Computed values

When CaHBr in P4/nmm is calculated with HSE06, the theoretical smallest valence-to-conduction band separation at the same k-point is 5.22 eV.
When NbSeS3 in P1 is calculated with HSE06, the theoretical smallest valence-to-conduction band separation at the same k-point is 1.40 eV.
When SrBe2N2 (strontium beryllium nitride) in I4/mcm is calculated with r2SCAN+rVV10, the theoretical smallest valence-to-conduction band separation at the same k-point is 2.47 eV.
When Cd2SBr2 in I-4m2 is calculated with HSE06+D3, the theoretical smallest valence-to-conduction band separation at the same k-point is 3.05 eV and the volumetric mass density is 4.76 g cm⁻³.
When Al2CTe in I-42d is calculated with HSE06, the theoretical smallest valence-to-conduction band separation at the same k-point is 1.38 eV.
When α-antimony tribromide is calculated with HSE06, the theoretical smallest valence-to-conduction band separation at the same k-point is 4.20 eV.
We ran PBEsol on LiBCl4 in I-4 and found that its theoretical smallest valence-to-conduction band separation at the same k-point is 6.22 eV.
We ran HSE06 on CsBiTa2O7 in Pmc21 and found that its theoretical smallest valence-to-conduction band separation at the same k-point is 4.81 eV.
We ran HSE06 on CsYSCl2 in P4/mmm and found that its theoretical smallest valence-to-conduction band separation at the same k-point is 3.32 eV.
We ran HSE06 on Cd6Ti6TeO20 in P1 and found that its theoretical smallest valence-to-conduction band separation at the same k-point is 3.43 eV and its theoretical band gap including spin-orbit coupling is 3.33 eV.
When RbHfF5 in Pnma is calculated with r2SCAN, the theoretical smallest valence-to-conduction band separation at the same k-point is 8.22 eV.
We ran HSE06 on SrP3 (strontium phosphide) in C2/m and found that its theoretical smallest valence-to-conduction band separation at the same k-point is 0.96 eV.
We ran HSE06 on W2Se3S in P-6m2 and found that its theoretical smallest valence-to-conduction band separation at the same k-point is 1.30 eV.
When PbCdI4 (lead cadmium iodide) in C2/m is calculated with HSE06, the theoretical smallest valence-to-conduction band separation at the same k-point is 3.28 eV.
When Mg3NF3 in Pm-3m is calculated with HSE06, the theoretical smallest valence-to-conduction band separation at the same k-point is 5.36 eV.
When LaAcO3 (lanthanum actinium oxide) in P3m1 is calculated with HSE06, the theoretical smallest valence-to-conduction band separation at the same k-point is 5.37 eV, the theoretical band gap including spin-orbit coupling is 5.06 eV, the volumetric mass density is 7.95 g cm⁻³ and the formation energy with respect to competing phases is 21 meV atom⁻¹.
When InAlO3 (indium aluminum oxide) in P63/mmc is calculated with HSE06, the theoretical smallest valence-to-conduction band separation at the same k-point is 4.39 eV.
When K3H2(OH) in Cm is calculated with rev-vdW-DF2, the theoretical smallest valence-to-conduction band separation at the same k-point is 3.88 eV.
When Ba2OIF in Cmme is calculated with HSE06, the theoretical smallest valence-to-conduction band separation at the same k-point is 4.73 eV.
We ran HSE06 on sodium hydrogen sulfide (NaHS) in R3m and found that its theoretical smallest valence-to-conduction band separation at the same k-point is 4.38 eV.
We ran HSE06 on Cu2ZnGeO4 in C222 and found that its theoretical smallest valence-to-conduction band separation at the same k-point is 2.09 eV, its volumetric mass density is 4.86 g cm⁻³ and its formation energy with respect to competing phases is 52 meV atom⁻¹.
When CdZnBe2Te4 (cadmium zinc beryllium telluride) in I-4 is calculated with HSE06, the theoretical smallest valence-to-conduction band separation at the same k-point is 2.82 eV.
When NaGeI3 in P1 is calculated with HSE06, the theoretical smallest valence-to-conduction band separation at the same k-point is 2.78 eV.
When Sr2SiSe4 in P21 is calculated with HSE06, the theoretical smallest valence-to-conduction band separation at the same k-point is 3.36 eV.
When Na2LiAlF6 in Fm-3m is calculated with HSE06, the theoretical smallest valence-to-conduction band separation at the same k-point is 9.22 eV.
We ran HSE06 on SrOsH8 (strontium osmium hydride) in Ccce and found that its theoretical smallest valence-to-conduction band separation at the same k-point is 4.85 eV.
We ran r2SCAN on CsNbWO6 (cesium niobium tungsten oxide) in Ima2 and found that its theoretical smallest valence-to-conduction band separation at the same k-point is 3.63 eV.
When vanadium dioxyfluoride (VO2F) in Cc is calculated with HSE06, the theoretical smallest valence-to-conduction band separation at the same k-point is 2.98 eV.
When Li6MgBr6Cl2 in Fm-3m is calculated with HSE06, the theoretical smallest valence-to-conduction band separation at the same k-point is 6.21 eV.
When K3Ag3As2 in R-3m is calculated with HSE06, the theoretical smallest valence-to-conduction band separation at the same k-point is 1.64 eV.
We ran HSE06 on SrTa4O11 in P6322 and found that its theoretical smallest valence-to-conduction band separation at the same k-point is 5.24 eV and its theoretical band gap including spin-orbit coupling is 4.92 eV.
When LiBiSe2 in I41/amd is calculated with HSE06, the theoretical smallest valence-to-conduction band separation at the same k-point is 1.02 eV.